DFT results

Formula, System, Method, Remark, Result
short-circuited Pt(111)/wurtzite AlN(0001)/Pt(111) capacitor, "8 cation planes thick, fcc Pt strained to fit the film, abrupt single-domain model, with 1/3 H added for each outermost cation at its top interface, polarized away from the top interface", TASK on r2SCAN+rVV10 geometries, not checked against measurements; an electrode reconstructed; an electrode reconstructed in the reference capacitor, electron barrier shift ΔΦe at the upper interface (nonstoichiometric minus stoichiometric) -0.15 eV
ferroelectric Pca2_1 Hf0.5Zr0.5O2(001) film sandwiched between Mo(110) electrodes under short-circuit conditions, "8 cation planes thick, ordered alloy, bcc Mo strained to fit the film, abrupt single-domain model, polarization counted from cubic fluorite, with Hf in place of all the outermost cations at its top interface, polarized away from the top interface", LDA on r2SCAN+rVV10 geometries, not checked against measurements, electron barrier shift ΔΦe at the upper interface (nonstoichiometric minus stoichiometric) -0.03 eV
wurtzite-phase Al0.67Sc0.33N (0001) layer between two grounded Ti-terminated TiN (111) contacts, "8 cation planes thick, ordered alloy with zigzag chains of the rarer cation, rock-salt TiN strained to fit the film, abrupt single-domain model, with 1/3 H added for each outermost cation at its top interface, polarized away from the top interface", TASK on r2SCAN+rVV10 geometries, not checked against measurements; the electrode is strained by up to 5.6%, electron barrier shift ΔΦe at the upper interface (nonstoichiometric minus stoichiometric) 0.02 eV
polar Pca2_1 ZrO2(001) slab between the Ti faces of two TiN(111) electrodes shorted together, "8 cation planes thick, rock-salt TiN strained to fit the film, abrupt single-domain model, polarization counted from cubic fluorite, with 1/2 H added for each outermost cation at its top interface, polarized away from the top interface", r2SCAN+rVV10, "not checked against measurements; a band edge is near the Fermi level in r2SCAN+rVV10, so carriers may spill into the film; electrons in the film probably pin an interface's barrier; a band edge is near the Fermi level in r2SCAN+rVV10, so carriers may spill into the film in the reference capacitor; electrons in the film probably pin an interface's barrier in the reference capacitor", electron barrier shift ΔΦe at the upper interface (nonstoichiometric minus stoichiometric) -0.12 eV
short-circuited CoSi2(001)/Hf0.5Zr0.5O2(001)/CoSi2(001) capacitor with a ferroelectric Pca2_1 film and Si-terminated electrodes, "8 cation planes thick, ordered alloy, fluorite-type CoSi2 strained to fit the film, abrupt single-domain model, polarization counted from cubic fluorite, with 1/2 O removed for each outermost cation at its top interface, polarized toward the top interface", LDA on r2SCAN+rVV10 geometries, not checked against measurements; the electrode is strained by up to 5.1%, electron barrier shift ΔΦe at the upper interface (nonstoichiometric minus stoichiometric) -0.16 eV
ferroelectric Pca2_1 ZrO2(001) film sandwiched between Mo(110) electrodes under short-circuit conditions, "8 cation planes thick, bcc Mo strained to fit the film, abrupt single-domain model, polarization counted from cubic fluorite, with 1/2 H added for each outermost cation at its top interface, polarized away from the top interface", TASK on r2SCAN+rVV10 geometries, not checked against measurements, electron barrier shift ΔΦe at the upper interface (nonstoichiometric minus stoichiometric) 0.15 eV
polar Pca2_1 Hf0.5Zr0.5O2(001) slab between the Ta faces of two TaN(111) electrodes shorted together, "8 cation planes thick, ordered alloy, rock-salt TaN strained to fit the film, abrupt single-domain model, polarization counted from cubic fluorite, with 1 O removed for each outermost cation at its top interface, polarized toward the top interface", r2SCAN+rVV10, not checked against measurements; an electrode reconstructed; an electrode reconstructed in the reference capacitor, electron barrier shift ΔΦe at the upper interface (nonstoichiometric minus stoichiometric) -1.35 eV
short-circuited Mo(110)/wurtzite Al0.67Sc0.33N(0001)/Mo(110) capacitor, "8 cation planes thick, ordered alloy with zigzag chains of the rarer cation, bcc Mo strained to fit the film, single domain, with In in place of all the outermost cations at its top interface, polarized toward the top interface", r2SCAN+rVV10, not checked against measurements; an interface reacted, electron barrier shift ΔΦe at the upper interface (nonstoichiometric minus stoichiometric) -0.32 eV
a shorted capacitor of polar (Pca21) Hf0.5Zr0.5O2 (001) between W(110) electrodes, "8 cation planes thick, ordered alloy, bcc W strained to fit the film, abrupt single-domain model, polarization counted from cubic fluorite, with Sc in place of all the outermost cations and 1/2 O removed for each outermost cation at its top interface, polarized toward the top interface", PBEsol on r2SCAN+rVV10 geometries, not checked against measurements; the film became distorted at an interface, electron barrier shift ΔΦe at the upper interface (nonstoichiometric minus stoichiometric) -1.10 eV
"MFM capacitor at 0 V (ferroelectric: tetragonal P4mm BaTiO3 (001), both electrodes: Pt (001))", "17 cation planes thick, ending in TiO2, fcc Pt strained to fit the film, abrupt single-domain model, with Hf in place of all the outermost cations at its top interface, polarized toward the top interface, reached by spontaneous reversal from the opposite polarity", TASK on r2SCAN+rVV10 geometries, "not checked against measurements; carriers spilled into the film in r2SCAN+rVV10, so barriers and fields reflect a pinned band edge, not the interface in the reference capacitor", shift of the top interface's electron barrier from the stoichiometric interface's (with the stoichiometric capacitor polarized the opposite way) 0.34 eV
a shorted capacitor of tetragonal (P4mm) PbTiO3 (001) between RuO2-ended SrRuO3(001) electrodes, "17 cation planes thick, ending in PbO, cubic perovskite SrRuO3 strained to fit the film, abrupt single-domain model, with Ca in place of all the outermost cations at its top interface, polarized toward the top interface", LDA on r2SCAN+rVV10 geometries, "not checked against measurements; sensitive to spin; a band edge is near the Fermi level in r2SCAN+rVV10, so carriers may spill into the film; a band edge is near the Fermi level in r2SCAN+rVV10, so carriers may spill into the film in the reference capacitor", electron barrier shift ΔΦe at the upper interface (nonstoichiometric minus stoichiometric) -0.01 eV
"shorted Hf0.5Zr0.5O2 FeCAP (Pca21 phase, (001) orientation) with RuAl(110) on both sides", "8 cation planes, ordered alloy, strained CsCl-type RuAl (film lattice), abrupt monodomain, P vs cubic fluorite, +1/2 H per outermost cation at the top interface, P toward the top interface", PBEsol on r2SCAN+rVV10 geometries, not checked against measurements, electron barrier shift ΔΦe at the upper interface (nonstoichiometric minus stoichiometric) 0.23 eV
ferroelectric Pca2_1 Hf0.5Zr0.5O2(111) film sandwiched between Ru(0001) electrodes under short-circuit conditions, "6 cation planes thick, ordered alloy, hcp Ru strained to fit the film, abrupt single-domain model, polarization counted from cubic fluorite, with Ge in place of all the outermost cations at its top interface, polarized toward the top interface", r2SCAN+rVV10, not checked against measurements; the film became distorted at an interface, electron barrier shift ΔΦe at the upper interface (nonstoichiometric minus stoichiometric) 0.28 eV
ferroelectric Pca2_1 ZrO2(001) film sandwiched between W(110) electrodes under short-circuit conditions, "8 cation planes thick, bcc W strained to fit the film, abrupt single-domain model, polarization counted from cubic fluorite, with 1/2 H added for each outermost cation at its top interface, polarized toward the top interface", LDA on r2SCAN+rVV10 geometries, not checked against measurements, electron barrier shift ΔΦe at the upper interface (nonstoichiometric minus stoichiometric) -0.18 eV
"MFM capacitor at 0 V (ferroelectric: tetragonal P4mm PbTiO3 (001), both electrodes: Pt (001))", "17 cation planes thick, ending in TiO2, fcc Pt strained to fit the film, abrupt single-domain model, with Al in place of all the outermost cations at its top interface, polarized toward the top interface, reached by spontaneous reversal from the opposite polarity", LDA on r2SCAN+rVV10 geometries, "not checked against measurements; carriers spilled into the film in r2SCAN+rVV10, so barriers and fields reflect a pinned band edge, not the interface", shift of the top interface's electron barrier from the stoichiometric interface's (with the stoichiometric capacitor polarized the opposite way) -0.74 eV
polar Pca2_1 Hf0.5Zr0.5O2(001) slab between the Ti faces of two TiN(111) electrodes shorted together, "8 cation planes thick, ordered alloy, rock-salt TiN strained to fit the film, abrupt single-domain model, polarization counted from cubic fluorite, with Nb in place of all the outermost cations and 1/2 O added for each outermost cation at its top interface, polarized away from the top interface", RPBE on r2SCAN+rVV10 geometries, not checked against measurements; the film became distorted at an interface; the reference film became distorted at an interface, electron barrier shift ΔΦe at the upper interface (nonstoichiometric minus stoichiometric) 0.66 eV
ferroelectric Pca2_1 ZrO2(111) film sandwiched between Ru(0001) electrodes under short-circuit conditions, "6 cation planes thick, hcp Ru strained to fit the film, abrupt single-domain model, polarization counted from cubic fluorite, with 1/2 H added for each outermost cation at its top interface, polarized away from the top interface", LDA on r2SCAN+rVV10 geometries, not checked against measurements, electron barrier shift ΔΦe at the upper interface (nonstoichiometric minus stoichiometric) 0.05 eV
a shorted capacitor of polar (Pca21) HfO2 (001) between Mo(110) electrodes, "8 cation planes thick, bcc Mo strained to fit the film, abrupt single-domain model, polarization counted from cubic fluorite, with 1/2 O added and 1/2 H added for each outermost cation at its top interface, polarized away from the top interface", PBEsol on r2SCAN+rVV10 geometries, not checked against measurements, electron barrier shift ΔΦe at the upper interface (nonstoichiometric minus stoichiometric) -0.02 eV